Computed values

PET-OMat-S (machine-learned potential) run on Hf2InMn in P4/mmm, no. 123 finished: lowest optical phonon frequency at Γ (imaginary shown as negative) = 68.17 cm-1
PET-MAD-S 1.6 (machine-learned potential) run on Sc4CSn2 in I4/mmm finished: lowest optical phonon frequency at Γ (imaginary shown as negative) = 82.59 cm-1
PET-OMat-S (machine-learned potential) run on InBiTe2 in R-3m finished: lowest optical phonon frequency at Γ (imaginary shown as negative) = 38.83 cm-1
DFT (PBEsol) run on Ca6FO5 in C2/m, no. 12 finished: lowest optical phonon frequency at Γ (imaginary shown as negative) = 190.3 cm-1